DFT results

the first transition state in the aqueous cleavage of the In-O bond of In(OH)2(H2O)-OIn(OH)2(H2O) (a cluster model of In2O3) by HF, 3 further explicit waters, etchant at 1 mol/L, a path on which the metal first binds the new group; at this point: In-F forms by ωB97M-V/SMD//B3LYP-D4 -> In-F Wiberg bond order (forming bond) 0.16